Computed values

Crystal & System & Theory & Remark & Adsorption energy prior to reaction, negative for binding [eV] & Energy of the separated products relative to the separated reactants [eV] & E_rxn with the gaseous product still adsorbed, relative to the separated reactants [eV] & Energy required to desorb the gaseous product [eV] \\
\hline
hydroxylated bixbyite In2O3(111), with 3.4 bridging OH per nm² & reaction O-SnCl3* + H2O → O-SnCl2(OH)* + HCl (co-reactant's ligand exchange; following O-H* + SnCl4 → O-SnCl3* + HCl; the grafted Sn is bonded to one O and one OH of the surface), 1.78 nm² cell & HSE06-D3(BJ)//r²SCAN+rVV10 & not checked against measurements & -1.02 & 0.63 & 0.13 & 0.50 \\